Simulation summary

At the HISS level, a neutral vacancy on the palladium sublattice (VPd) (site 3 of 5) in InPd14Mg (P4/mmm) (32-atom cell) shows a near-Fermi-level density of states (DOS, window half-width ≈ 0.4 eV) of 0.687 states/eV per atom.

According to DFT-LDA, the (100) surface of HfNb2B4 (Immm) (7.9 Å film) has a vacuum work function of 4.31 eV.

At the PET-OMAD-S (machine-learned potential) level, Mg3La2Zn3 (R3m) shows a softest optical mode frequency at q = 0 (negative if unstable) of 51.99 1/cm.

At the HSE06 hybrid DFT level, Sn4CuPd2(10-11) (R-3m) (7.4 Å film) shows a near-Fermi-level density of states (DOS, window half-width ≈ 0.2 eV) of 0.330 states/eV per atom.